MS0 run on (100) Al2GaIn2Sb5 surface (I-4m2, #119), 8.9 Å thick film finished: calculated band gap = 0.8 eV
r2SCANh run on SnGe5Si2 (I-4, #82) finished: calculated band gap = 0.8 eV
HSE12s run on (001) Ni5Pt6P surface (Immm, #71), 17.2 Å thick film finished: calculated band gap = 0.0 eV
DFT-PBEsol run on NbTiGe (P-62m, #189) finished: calculated band gap = 0.0 eV
DFT-HSE06 run on (110) AlMn5Nb4 surface (P4/mmm, #123), 6.4 Å thick film finished: calculated band gap = 0.0 eV
vdW-DF2 run on (101) Ni5PdPt4 surface (P4/mmm, #123), 10.6 Å thick film finished: calculated band gap = 0.0 eV
DFT-HSE06 run on AcHO2 (P21/m), (100) surface, 4.3 Å film finished: calculated band gap = 4.2 eV
DFT-HSE06 run on Pd3NbMg2 (P4/mmm, #123) finished: calculated band gap = 0.0 eV
HSEsol run on (100) CoHf2Ge2 surface (P4/mbm, #127), 9.3 Å thick film finished: calculated band gap = 0.0 eV
r2SCAN+rVV10 run on SrRb2Se2O8 (R-3m, #166) finished: calculated band gap = 4.7 eV
DFT-r2SCAN run on (11-20) hexagonal HfB2 surface, 9.4 Å thick film finished: calculated band gap = 0.0 eV; vs lab value: bulk HfB2 (P6/mmm): band gap = 0 eV (a metal, no gap)
DFT-HSE06 run on (10-10) NiPdF6 surface (R-3, #148), 5.7 Å thick film finished: calculated band gap = 0.0 eV
DFT-HSE06 run on (110) SnNbTi2 surface (Ama2, #40), 6.4 Å thick film finished: calculated band gap = 0.0 eV
DFT-HSE06 run on CaLaCuTe3 (P21/m), (110) surface, 7.7 Å film finished: calculated band gap = 1.9 eV
HISS run on (11-20) Bi6AuPd surface (R-3, #148), 10.5 Å thick film finished: calculated band gap = 0.0 eV
DFT (LDA) run on ZnBeSiGeAs4 (C2, #5) finished: calculated band gap = 0.7 eV
DFT-HSE06 run on IrRh2Pt (P4/mmm) finished: calculated band gap = 0.0 eV
DD-r2SCANH run on YbCs2Cl4 (I4/mmm, #139) (remark: 4f levels left out) finished: calculated band gap = 8.4 eV
SOGGA run on (11-20) NiCoTaSi3 surface (R3m, #160), 7.7 Å thick film finished: calculated band gap = 0.0 eV
DFT-HSE06 run on Y4PdZn2Al (R-3m), (10-10) surface, 7.2 Å film finished: calculated band gap = 0.0 eV
r2SCAN+D4 run on (0001) Cu3Si surface (P63/mmc, #194), 6.1 Å thick film finished: calculated band gap = 0.0 eV
evGW0@r2SCAN run on K3RbCl8 (P1, #1) finished: calculated band gap = 5.8 eV
r2SCAN+D3(BJ)-ATM run on Y2InSn2 (P4/mbm), (100) surface, 3.9 Å film finished: calculated band gap = 0.0 eV
DFT-HSE06 run on (010) SnAu2SrSe4 surface (I222, #23), 7.9 Å thick film finished: calculated band gap = 2.1 eV